First-principles data

According to rev-vdW-DF2, the band of the Si-O stretch of O bonded to Hf and Si (mixed with the Hf-O stretch of O bonded to Hf and Si; motion of the slab's own bonds; one mode per cell) at the reacting site after the step O-Hf(C5H5)(NMe2)2* → O-HfH(C5H5)(NMe2)* + MeN=CH2 (earlier: HfCp(NMe2)3 binds at O-H and loses NMe2 as HNMe2) on α-cristobalite SiO2(101) with 4.9 single silanols per nm² (1.6 nm² cell) (remark: not checked against measurements; the product may have lower forms) has an infrared intensity per cell for polarization perpendicular to the surface of 400 km/mol. At the PBEsol level, the band of the scissor of NH2 bonded to Si (one mode per cell) at the reacting site before the step N-HfCl3* + NH3 → N-HfCl2(NH2)* + HCl (earlier: HfCl4 binds at N-H and loses Cl as HCl) on β-Si3N4(0001) with 6.0 NH2/nm² and 6.0 NH/nm² (lateral cell size 1.5 nm²) (remark: not checked against measurements; rough, from few k-points) shows an IIR per cell (in-plane, x + y) of 17 km/mol. At the PBEsol level, the band of the antisymmetric N-H stretch of weakly hydrogen-bonded NH2 bonded to Al (6 modes per cell) at the reacting site before the step N-H* + HfCl4 → N-HfCl3* + HCl on (NH2 + H)/AlN(10-10) at full coverage (one NH2 atop each surface Al, one H atop each surface N) (lateral cell size 0.9 nm²) (remark: not checked against measurements; rough, from few k-points) shows an IIR per cell (in-plane, x + y) of 140 km/mol. According to rev-vdW-DF2, the band of the bend of SiH bonded to three Si (2 modes per cell) at the reacting site after the step GeH4(g) → GeH3* + H* (at neighbouring atoms of two dimers in one row (bare Si and bare Ge)) on bare Si(001) slab with the (2×1) reconstruction (lateral cell size 2.4 nm²) (remark: not checked against measurements; the product may have lower forms) has an infrared intensity per cell for polarization perpendicular to the surface of 0.0 km/mol. At the rev-vdW-DF2 level, the band of the Hf-Cl stretch of Cl bonded to Hf (one mode per cell) at the reacting site after the step (O)2HfCl2* + H2O → (O)2HfCl(OH)* + HCl (earlier: HfCl4 binds at O-H and loses Cl as HCl, then the grafted group loses Cl as HCl to another O-H) on (-111) facet of monoclinic HfO2 hydroxylated to 2.3 terminal and 2.3 bridging OH sites per nm² (lateral cell size 1.3 nm²) (remark: not checked against measurements; the product may have lower forms; less sure, as it couples to atoms that were held) shows an infrared intensity per cell for polarization perpendicular to the surface of 19 km/mol. At the rev-vdW-DF2 level, the band of the antisymmetric deformation of CH3 bonded to O (6 modes per cell) at the reacting site after the step O-H* + Hf(OMe)4 → O-Hf(OMe)3* + MeOH on hydroxylated α-Al2O3(0001), with 15.3 bridging OH per nm² (1.4 nm² cell) (remark: not checked against measurements; the product may have lower forms) shows an infrared intensity per cell for polarization perpendicular to the surface of 5.2 km/mol. According to r2SCAN+rVV10, the band of the antisymmetric Si-H stretch of SiH3 bonded to Si (one mode per cell) at the reacting site after the step Si2H6(g) → Si2H5* + H* (at the two atoms of one dimer (bare Si and bare Si)) on clean Si0.25Ge0.75(001)-2×1 (2.5 nm² cell) (remark: not checked against measurements; this method's intensities are noisy on Si and Ge, and weak ones by twofold or more; the product may have lower forms) has an infrared intensity per cell for polarization perpendicular to the surface of 34 km/mol. According to PBEsol, the band of the bend of GeH bonded to three Ge (4 modes per cell) at the reacting site after the step SiH2Cl2(g) → SiHCl2* + H* (at two bonded surface atoms (bare Ge and bare Ge)) on otherwise hydrogen-covered germanium (110) face (lateral cell size 1.4 nm²) (remark: not checked against measurements; the product may have lower forms) has an infrared intensity per cell for polarization perpendicular to the surface of 1.5 km/mol.